Computed values

With DFT-r2SCAN, we obtain for Cd-site In (In_Cd) in ThCd2 in #191 (doped with 8.33% indium) a cell length a of 5.067 Å, a lattice parameter c of 3.445 Å, an average distance from the impurity site to the 3 nearest atoms of 2.951 Å and a volume change per atom of 0.422 %. With DFT-r2SCAN, we obtain for Ge5Si2C in Pm a cell length a of 6.541 Å, a unit-cell edge length b of 3.785 Å and a lattice parameter c of 6.575 Å. With r2SCAN+rVV10, we obtain for As-site Ga (Ga_As) in Sb2AsS2 in #12 (doped with 16.7% gallium) a cell length a of 10.95 Å, a unit-cell edge length b of 3.981 Å, a lattice parameter c of 12.47 Å, an average distance from the impurity site to the 3 nearest atoms of 2.560 Å and a volume change per atom of 0.884 %. Calculations on W-site Ta (Ta_W) (site 2 of 2) in TiW2NbO8 in #25 (1/4 substitution) with DFT-PBEsol yield a cell length a of 4.040 Å, a unit-cell edge length b of 6.246 Å, an average distance from the impurity site to the 5 nearest atoms of 1.958 Å and a volume change per atom of 0.401 %. Calculations on Ti5Nb5Si6 in #38 with DFT-r2SCAN yield a cell length a of 5.103 Å, a unit-cell edge length b of 13.19 Å and a lattice parameter c of 7.397 Å. Calculations on Hf3Zr2SSe9 in #156 with r2SCAN+D3(BJ) yield a cell length a of 3.757 Å and a lattice parameter c of 30.78 Å. With DFT-r2SCAN, we obtain for Pb substituting for Sn in Ag2SnSe3 in Cm (1 in 6) a cell length a of 7.446 Å, a unit-cell edge length b of 12.84 Å, a lattice parameter c of 7.058 Å, an average distance from the impurity site to the 4 nearest atoms of 2.698 Å and a volume change per atom of 0.621 %. Calculations on SmRh2Si2 in #69 with DFT-PBEsol yield a cell length a of 5.721 Å, a unit-cell edge length b of 5.722 Å, a lattice parameter c of 10.11 Å, a volumetric mass density of 8.279 g/cm3, an average nearest-neighbour interatomic distance of 2.531 Å and an average distance between Sm and its 16 nearest neighbours of 3.183 Å.